First-principles data

DFT (r2SCAN) predicts that RhPd8Zn2 in C2/m, no. 12 has a ρλ figure of merit along the worst transport axis of 16.3 ×10⁻¹⁶ Ω m² and a transport spin polarization of 11 %.
r²SCAN+rVV10 predicts that Ga2GeAt6 in R3 has a germanium electric field gradient (Vzz) of -0.141 ×10²¹ V/m², a ηQ(Ge) of 0.00, a Ge quadrupolar coupling constant CQ (absolute value) of 0.666 MHz and a highest pure quadrupole resonance frequency of germanium of 0.111 MHz.
r²SCAN+rVV10 predicts that silver indium sulfide (AgInS2) in Pmn21, no. 31 has an optical reflectivity R at 450 nm of 21 %, an optical reflectivity R at 550 nm of 23 %, an optical reflectivity R at 633 nm of 24 % and an optical reflectivity R at 650 nm of 24 %.
DFT (r2SCAN) gives VPdAsO in P4/nmm a volumetric mass density of 6.87 g cm⁻³.
r²SCAN+rVV10 gives AgIrTe4 in P2/m, no. 10 an absorption cross section per unit volume of a small sphere in water from 400 to 700 nm of 16 μm²/μm³ and an absorption cross section per unit volume of a small sphere in water from 700 to 1350 nm of 4.1 μm²/μm³.
DFT (r2SCAN) predicts that Zr5Rh4Zn in P4/mmm, no. 123 has a mean atoms-in-molecules (AIM) charge on Zr of 1.49 e, a mean atoms-in-molecules (AIM) charge on Rh of -1.60 e and a mean atoms-in-molecules (AIM) charge on Zn of -1.03 e.
DFT (r2SCAN) gives Sc2Ni2Zn in C2/c, no. 15 a G of 33.2 GPa, a Young's modulus of 90.5 GPa, a Poisson ratio of 0.36, a volumetric mass density of 5.77 g cm⁻³, a bulk modulus of 111 GPa and a universal anisotropic index of 0.48.
r²SCAN+rVV10 gives C18H19N in C2, no. 5 a mean atomic volume of 8.7 Å3/atom.
DFT (r2SCAN) predicts that BaEu(OH)2Cl2 in P3m1, no. 156 has a formation enthalpy of -2.30 eV/atom.
DFT (r2SCAN) predicts that BaLa2Ag2Sn2 in R-3m, no. 166 has a bandgap calculated with spin–orbit coupling (SOC) of 0.00 eV.
DFT (r2SCAN) gives chromium(III) sulfide (Cr2S3) in P-1, no. 2 a distance between the nearest chromium and sulfur atoms of 2.32 angstrom.
DFT (r2SCAN) predicts that Hf2FeCo in Fm-3m has a perceptual lightness L* of 76, an a* of -2, a b* coordinate in CIELAB colour space of 1 and a chroma C* of 2.